Computed values

Calculations on BaSeO4 (barium selenate) in I41/a, tetragonal with DFT-HSE06 yield a calculated band gap of 5.98 eV.